{"formula": "a-HfO2 (6.7 OH/nm²)", "case": "reaction C11H19O2* + H2O → Hthd + OH* at a full inhibitor layer of 2,2,6,6-tetramethyl-3,5-heptanedione (enol) (bound by Hthd + OH* → C11H19O2* + H2O; 1.7 per nm²), surface cell area 1.19 nm²", "xc": "r2SCAN+rVV10", "remark": "crowded by its periodic images; one patch of a glass that a learned potential made", "ZPE contribution to the energy of the transition state measured from the separated reactants [eV]": 0.11}